{"formula": "gaseous Ru(allyl)2(CO)", "case": "name: bis(allyl)(carbonyl)ruthenium", "xc": "ωB97X-D3(BJ)", "shortest distance from the central ruthenium atom to a ligand carbon atom [Å]": 1.777, "maximum centre-to-ligand Ru–C distance [Å]": 2.166, "C-Ru-allyl angle [degrees]": 99, "allyl-Ru-allyl angle [degrees]": 161}
{"formula": "low-density a-InGaZnO4 (ρ = 4.75 g/cm³)", "case": "Ga atom (neighbours O at 1.80, 1.86 and 1.88 Å; nearest metal Zn at 2.79 Å; 1.78 Å from the defect) with the most spin in its sphere at an O vacancy (charge +1; the missing O was bonded to 2 In and 1 Ga; nearest metals Ga at 1.8 Å, In at 2.3 Å, In at 2.6 Å, Zn at 2.7 Å and Ga at 3.1 Å)", "xc": "HSE06 on r2SCAN geometries", "remark": "a learned potential made the glass; this form is never the stable one in HSE06", "s-projected atomic spin population (PAW sphere) [electrons]": 0.094, "p-projected spin density integrated over the atomic PAW sphere [electrons]": 0.100, "net spin of d character in the atom's projector augmented-wave sphere [electrons]": 0.009}
{"formula": "Mo(CH3C(CH2)(CH3)N)* on Mo(321)", "xc": "RPBE//rev-vdW-DF2", "remark": "the same calculation in rev-vdW-DF2 missed its lab check", "formation energy taking Mo(s), CH4(g), NH3(g) and H2(g) as the reference states [eV]": 3.70}
{"formula": "fivefold site of GaF3(01-12)", "case": "reaction Ga(acac)* + F* + Sn(acac)2(g) → Ga(acac)2* + SnF(acac)(g) at a top Ga atom (originally bonded to 5 F), surface area of 2.01 nm² per cell", "xc": "RPBE//r2SCAN+rVV10", "remark": "not checked against measurements; a state may be metastable", "reaction energy of ligand uptake [eV]": 1.33}